DFT results

DFT-LDA gives Ti₅Sn (P-3m1, no. 164) a crystallographic density D_x of 5.96 g cm⁻³, a decomposition energy ΔE_d (compound minus competing phases) of 112 meV per atom and a N(E_F) of 1.55 per eV per atom.
HSE06 hybrid DFT gives ZnV₃O₄ (Pm-3m, no. 221) a max. atomic moment of 2.21 μB, a J_s of 0.00 T and an energy advantage of parallel spin alignment over the best alternative arrangement of -270 meV per magnetic atom.